With ωB97X-D3(BJ), we obtain for the vapor-phase ligand redistribution HfI4 + Al(N(CH3)2)3 → Hf(N(CH3)2)I3 + Al(N(CH3)2)2I a Hf-I distance (reacting bond in the first reactant) of 2.64 Å, a Hf-I Mayer bond order (reacting bond in the first reactant) of 1.26, a Hirshfeld charge on the Hf in the first reactant of 0.39 e, a Al-N distance (reacting bond in the second reactant) of 1.78 Å, a Al-N Mayer bond order (reacting bond in the second reactant) of 1.11 and a Hirshfeld charge on the Al in the second reactant of 0.58 e.